- ordered NiGe₀.₅Si₀.₅ (001) in P2₁, t_film = 4.7 Å: PET-OMat-S (machine-learned potential) surface energy 0.65 J/m²
- Ge₃C (11-20) in P-6m2, t_film = 3.6 Å: DFT (PBEsol) theoretical band gap 0.00 eV
- In₂Al₅AsP₆ in Cm: r2SCAN meta-GGA formation energy -0.61 eV per atom
- CoNiCuSn in P2₁/m: DFT (PBE) volume 13.5 Å³ per atom
- ordered Cd₀.₈Hg₀.₂S in R3m: DFT (PBEsol) hole mass (harmonic mean over directions) 0.207 m_e, shear modulus (Hill average) 17.14 GPa, Young's modulus (Hill average) 47.04 GPa, elastic constant C11 90.55 GPa, elastic constant C12 50.01 GPa
- Nb₂Se₃ (010) in P2₁/m, t_film = 6.9 Å: DFT (PBEsol) work function 4.90 eV
- Ba (111) in Fm-3m, t_film = 10.7 Å: DFT (PBEsol) work function 2.42 eV [observed: Ba (bcc, Im-3m): work function = 2.52 eV]
- ordered In₀.₄Ga₀.₆Sb in Cm, neutral Sb vacancy (V_Sb) (site 1 of 5), relative to the pure elements, supercell of 30 atoms: r2SCAN meta-GGA formation energy 3.23 eV
- cubic AlP, neutral Al antisite on the P site (Al_P), 54-atom supercell: r2SCAN meta-GGA net spin moment of the cell 2 μB, largest spin moment on one atom 0.192 μB
- CuGaI₄ in I-4: HSEsol theoretical widest gap near the Fermi level 2.864 eV, theoretical gap between filled and empty levels 2.864 eV
- B1 PbTe (110), t_film = 9.2 Å: DFT (PBEsol) surface energy 0.32 J/m²
- ordered Al₀.₅Ga₀.₅N in P3m1, neutral H in an interstitial position (Hᵢ), 36-atom supercell: PBE+D3(BJ) (remark: doubtful) net spin moment of the cell 0.926 μB